Simulation summary

crystal; space group; system; functional; result
β-ZrNiH; No. 63; (111)-oriented surface, NM calculation; r2SCAN; specific surface energy 1.72 J/m^2
LaNi2Si2; No. 139; (102)-oriented surface, NM calculation; r²SCAN+rVV10; specific surface energy 1.61 J/m^2
TlGaF6; P312; -; HSE06; calculated minimum direct energy gap 4.86 eV
Ni4ZnSb2; R3m; (11-20) surface; learned potential, on a structure that it relaxed and DFT didn't; hydrogen adsorption energy predicted by a machine-learning interatomic potential on a structure optimised by the potential rather than by DFT -0.55 eV
CaRu2Si2; No. 139; -; r²SCAN+rVV10; ΔEf -0.77 eV per atom
Al16Ga20N36 doped with calcium; -; -; HSE06 level and multiphonon plus radiative capture, with detailed balance; DLTS signal peak temperature Tp 444 K
ordered K0.5Na0.5CoO2; No. 82; -; r²SCAN+U; saturation magnetisation μ_0M_s 0.00 T
BaPt2; No. 191; (10-11)-oriented surface; PBE; work function Φ 3.76 eV